{"formula": "baddeleyite-type hafnium(IV) oxide", "case": "N–Cu defect pair (N_O–Cu_i)", "xc": "r²SCAN", "metastable (+4/+3) CTL above the VBM [eV]": 0.16, "metastable (+3/+2) CTL above the VBM [eV]": 0.41, "metastable (0/-1) CTL above the VBM [eV]": 4.66}